Computed values

* AgGaS4Si in I-4: r²SCAN energy of formation -0.7 eV/atom
* SSeSn in P-3m1, temperature: 300, mass of: S, mass: 79.0: Boltzmann equation in r2SCAN+rVV10, with S's mass set to 79 mean lattice thermal conductivity at 300 K by the Boltzmann equation in r2SCAN, with one element's mass changed 7.27 W/(m K), lattice thermal conductivity in its best direction at 300 K by the Boltzmann equation in r2SCAN, with one element's mass changed 10.39 W/(m K), lattice thermal conductivity in its worst direction at 300 K by the Boltzmann equation in r2SCAN, with one element's mass changed 1.03 W/(m K), ratio of the best direction's lattice thermal conductivity to the worst's at 300 K by the Boltzmann equation in r2SCAN, with one element's mass changed 10.08, mean lattice thermal conductivity with one isotope of each element at 300 K by the Boltzmann equation in r2SCAN, with one element's mass changed 7.40 W/(m K), mean width of the phonons, as a share of their frequency, at 300 K by the Boltzmann equation in r2SCAN, with one element's mass changed 1.52 %
* C2H4B7N7 (001) in Pm: r2SCAN+rVV10 surface energy 0.1 J/m2
* Pb4Ti3VO12 in I4mm: r²SCAN (remark: the magnetic order is undecided) net moment 0.0 μB/atom
* HfO4Sn in P2/c: r²SCAN bulk modulus 198 GPa
* MgN2Ti in Pnma: HSE calculated least direct gap 1.67 eV, density 3.66 g/cm³, energy above competing phases 42 meV/atom
* CuIn4Se6 in P31, temperature: 300: Boltzmann equation in PET-MAD, on a structure that the potential relaxed and DFT didn't mean lattice thermal conductivity at 300 K by the Boltzmann equation in a learned potential 1.06 W/(m K), lattice thermal conductivity in its best direction at 300 K by the Boltzmann equation in a learned potential 1.19 W/(m K), lattice thermal conductivity in its worst direction at 300 K by the Boltzmann equation in a learned potential 1.00 W/(m K), ratio of the best direction's lattice thermal conductivity to the worst's at 300 K by the Boltzmann equation in a learned potential 1.19, mean lattice thermal conductivity with one isotope of each element at 300 K by the Boltzmann equation in a learned potential 1.07 W/(m K), mean width of the phonons, as a share of their frequency, at 300 K by the Boltzmann equation in a learned potential 2.22 %
* AgAuK2 in Pmma: r2SCAN+rVV10 ratio of the second-greatest to the greatest of the three principal plasma energies 0.86, share of sunlight that a flat surface absorbs 64 %, transmittance of daylight through a film 10 nm thick 49 %, plasmonic quality −ε1/ε2 at 633 nm 0.00, reflectance at 633 nm 34 %, contrast of the reflectance between polarisations at 633 nm 33 points
* Co4Ni3Pt in P4/mmm: r²SCAN energy of formation 0.0 eV/atom
* CrFeO3 in Pna21: r2SCAN+U energy of formation -2.0 eV/atom
* Ge3S2Se in P3m1: r²SCAN net moment 0.0 μB/atom
* BeP2Si in Pna21: r²SCAN electronic permittivity 8.77, lowest optical vibration at Γ 84 cm⁻¹, highest vibration at Γ, with the longitudinal shift 614 cm⁻¹, mean frequency of the polar vibrations 473 cm⁻¹
* MgZn4InGaO8 in R3m: r²SCAN density-of-states mass of the electrons 0.25 mₑ, density-of-states mass of the holes 3.28 mₑ, electrons' least distance to the next band, among the states near their edge 0.75 eV, electron mass in the lightest direction 0.25 mₑ, electron mass in the heaviest direction 0.28 mₑ, distance from the electrons' edge to the other spin's 0.00 eV
* InS in P-3m1: r2SCAN+rVV10 calculated Kane energy of the transition across the least direct gap 2.47 eV
* La4O12Ti3 in R-3: r²SCAN lattice thermal conductivity along a at 300 K by the Boltzmann equation in r2SCAN 2.88 W/(m K), lattice thermal conductivity along b at 300 K by the Boltzmann equation in r2SCAN 2.88 W/(m K), lattice thermal conductivity along c at 300 K by the Boltzmann equation in r2SCAN 2.65 W/(m K), free path beyond which half of the heat is carried at 300 K by the Boltzmann equation in r2SCAN 24.0 nm, mean lattice thermal conductivity with one isotope of each element at 300 K by the Boltzmann equation in r2SCAN 2.80 W/(m K), share of the heat-carrying phonons' scattering that is by four-phonon collisions at 300 K by the Boltzmann equation in r2SCAN 12.1 %
* O26Sn7Ti6 in P21/c: TASK calculated excess of the least direct gap over the band gap in TASK 0.00 eV
* CTa3V3 in Fd-3m: GGA-PBEsol shear modulus 99 GPa, Young's modulus 260 GPa
* Bi2TeS2 in R-3m: r²SCAN net moment 0.0 μB/atom
* AsB2P in Pna21: HSE calculated least direct gap 1.81 eV, calculated band gap with spin-orbit coupling 1.77 eV, density 4.23 g/cm³, energy above competing phases 25 meV/atom
* KO3Sb in Cmcm: r²SCAN calculated least direct gap 2.58 eV
* SnGeO4 in P21/c: r²SCAN electronic permittivity by r2SCAN 4.13
* Cs4Mg3Br4Cl6 in Cmce, temperature: 300: Boltzmann equation in PET-MAD, on a structure that the potential relaxed and DFT didn't share of the lattice thermal conductivity that is tunnelling between modes at 300 K by the Boltzmann equation in a learned potential 46.04 %, share of the heat-carrying phonons' scattering that is by four-phonon collisions at 300 K by the Boltzmann equation in a learned potential 17.0 %, free path beyond which half of the heat is carried at 300 K by the Boltzmann equation in a learned potential 5.1 nm, lattice thermal conductivity along a at 300 K by the Boltzmann equation in a learned potential 0.46 W/(m K), lattice thermal conductivity along b at 300 K by the Boltzmann equation in a learned potential 0.24 W/(m K), lattice thermal conductivity along c at 300 K by the Boltzmann equation in a learned potential 0.37 W/(m K)
* As38B38GeSi in P3: HSE volume 14 Å³/atom
* alpha-NiS in P63/mmc, temperature: 300: Boltzmann equation in r2SCAN mean width of the phonons, as a share of their frequency, at 300 K by the Boltzmann equation in r2SCAN 2.85 %, share of the lattice thermal conductivity that is tunnelling between modes at 300 K by the Boltzmann equation in r2SCAN 2.39 %